{"formula": "Ga5N6Sc", "sg": "#115", "xc": "DFT (r2SCAN)", "hole effective mass mh* harmonically averaged over directions [m0]": 0.684}
{"formula": "NaAuSnSe2", "sg": "P2/c", "xc": "DFT (PBEsol)", "remark": "doubtful: the gap is so narrow that the bands may be inverted", "hole effective mass mh* harmonically averaged over directions [m0]": 0.416}
{"formula": "CLaN2O2Sc", "sg": "#156", "xc": "DFT (r2SCAN)", "remark": "doubtful", "hole effective mass mh* harmonically averaged over directions [m0]": 1.423}
{"formula": "AlH3Na3Sb3Sc2", "sg": "#146", "xc": "MS1", "remark": "doubtful", "hole effective mass mh* harmonically averaged over directions [m0]": 0.849}
{"formula": "Cd2MgPbSe6Zn2", "sg": "#8", "xc": "WC", "remark": "doubtful: this method may have relaxed the cell to another structure than the given one", "hole effective mass mh* harmonically averaged over directions [m0]": 1.091}
{"formula": "AuCuK2Te2", "sg": "#12", "xc": "DFT (PBEsol)", "hole effective mass mh* harmonically averaged over directions [m0]": 0.304}
{"formula": "Ir2Se4Zn", "sg": "#227", "xc": "DFT (r2SCAN)", "hole effective mass mh* harmonically averaged over directions [m0]": 1.154}
{"formula": "Sn2Pb2SSe2Te", "sg": "Pmm2", "xc": "TASK", "hole effective mass mh* harmonically averaged over directions [m0]": 0.106}